hybrid DFT (HSE06) run on BiInCsH (112̄0) surface in P3m1, thickness t = 7.1 Å finished: electron affinity = 2.36 eV